r2SCAN+rVV10 predicts that VSnO4 [Cmmm] has a largest atomic spin magnetic moment of 1.019 Bohr magnetons. r2SCAN predicts that Sc3Hf2ZrFeTe2 [Amm2] (remark: doubtful) has a largest atomic spin magnetic moment of 1.769 Bohr magnetons.